CaSnN2 (I-42d, no. 122), C_{N} center, site fraction 1/16 by rSCAN => M_tot per cell 1 μ_B, maximum local spin moment 0.368 μ_B
CaSi2O5 (P-1), B substituting for Si (site 2 of 5), 1 in 8 by TASK => M_tot per cell 1 μ_B, maximum local spin moment 0.677 μ_B
MnPd14Au (P4/mmm, no. 123), Cd_{Pd} center (site 3 of 5), site fraction 1/28 by HSE06 (remark: doubtful) => M_tot per cell 17.45 μ_B
CuIn3P2S2 (P-4m2, no. 115), Bi_{S} center, site fraction 1/8 by HSE06 (remark: doubtful) => M_tot per cell 0.000 μ_B, maximum local spin moment 0.000 μ_B